Calculated properties

Crystal  System  Method  Calculated bandgap energy [eV]
hafnium vanadium selenide (Hf₂VSe₆)  two-dimensional crystal, under an in-plane biaxial strain of +0.5%  DFT-PBE  0.00